DFT results

Sc-Zr-Pd compound Sc₂ZrPd (P4/mmm), (110) face, 4.6 Å thick layer by HSE06 -> electronic density of states near the Fermi level (within about 0.2 eV) 0.950 states/eV per atom
Ca-Zn-Ga compound Ca₆Zn₅Ga (Cmmm), (010) face, 22.9 Å thick layer by vdW-DF -> electronic density of states near the Fermi level (within about 0.2 eV) 0.662 states/eV per atom
Ni-Cu-Al compound NiCu₃Al₃ (R3m), (11-20) face, 6.7 Å thick layer by LDA -> electronic density of states near the Fermi level (within about 0.2 eV) 0.464 states/eV per atom
Ti-V compound TiV₃ (Cmcm), (001) face, 10.5 Å thick layer by PBEsol -> electronic density of states near the Fermi level (within about 0.2 eV) 1.608 states/eV per atom
Mg3RhCu2 (P-3m1), (10-10) surface, 11.4 Å film by r2SCAN+D3(BJ)-ATM (remark: doubtful) -> electronic density of states near the Fermi level (within about 0.2 eV) 0.354 states/eV per atom
Sc2W2C3 (C2/m), (001) surface, 10.3 Å film by r2SCAN -> electronic density of states near the Fermi level (within about 0.2 eV) 0.608 states/eV per atom
Pd-In compound Pd₂In (C2/m), (110) face, 11.1 Å thick layer by BEEF-vdW -> electronic density of states near the Fermi level (within about 0.2 eV) 0.384 states/eV per atom
hafnium zirconium tungsten carbide (HfZrW₂C₄) (C2/m), (010) face, 4.7 Å thick layer by HSE06 -> electronic density of states near the Fermi level (within about 0.2 eV) 0.340 states/eV per atom